First-principles data

## CHF3 on bare h-La2O3(0001), coverage 0.83 per nm², intact
r2SCAN+rVV10 results
shortest bond from adsorbate F to surface La: 2.95 Å
largest change in C-F bond length on adsorption: 0.014 Å
largest change in C-H bond length on adsorption: -0.004 Å